Calculated properties

At the RPBE level, NiSi₂(111)/TiN(111) coincidence interface with Si and Ti terminations respectively, P on a Si site (interfacial solute density of one atom per 0.88 nm², 7:12 surface cells in coincidence at 10.9°, TiN side strained by -2.8% and -2.8%) (remark: not checked against measurements; an idealized interface, with no sites tried inside the TiN) shows an energy change on moving the solute from a substitutional site in bulk NiSi₂ to the most stable segregation site of -0.74 eV.